DFT results

At the DFT-PBEsol level, a two-dimensional (2D) nanosheet of GeSb₂Se₂Te₂ (isotropic in-plane strain of +1.2%) shows a mean distance to the nearest neighbour of 2.850 Å, a height between the outermost atoms of 10.49 Å, a shortest distance from Ge to its first shell of neighbours of 2.648 Å and a longest distance from Ge to its first shell of neighbours of 2.648 Å. At the HSE06@PBE level, ilmenite-type ZnGeO₃ (biaxially strained by +0.5% in the (101̄0) plane) shows a computed band gap of 3.82 eV. At the DFT-PBE level, Fe₄Pt (space group R3̄m, No. 166) shows a density of 10.90 g/cm³, a mean distance to the nearest neighbour of 2.484 Å, a lattice constant a of 4.155 Å, a lattice constant c of 12.79 Å and a mean distance from the Pt site to its 8 nearest neighbours of 2.577 Å. At the DFT-PBEsol level, HfZrCN (space group P21/m) shows a density of states within about 0.2 eV of the Fermi level of 0.254 states/eV per atom. According to PET-OMat-S (machine-learned potential), SnHf5N8 (space group F-43m) (remark: without LO-TO splitting) has a top optical phonon of 771 cm⁻¹. According to DFT-PBEsol, In₂GaP₃ (space group P3m1, No. 156) (+1.5% uniaxial strain parallel to [0001]) has a mean transverse strain of -0.338 %. According to DFT-PBE, MgCdZn₂S₄ (space group Pm, No. 6) (biaxially strained by +3% in the (001) plane) has a volume of 23.1 Å³ per atom. At the EAM (force field) level, CsCl-type NiAl (+1.2% uniaxial strain parallel to [001]) shows a lowest optical phonon at the zone centre (negative if imaginary) of 321.4 cm⁻¹.